First-principles data

Crystal; Space group; Functional; Volume per atom [Å^3/atom]
FrZnI₃ (francium zinc iodide); P6₃/mmc, #194; DFT-r2SCAN; 41.3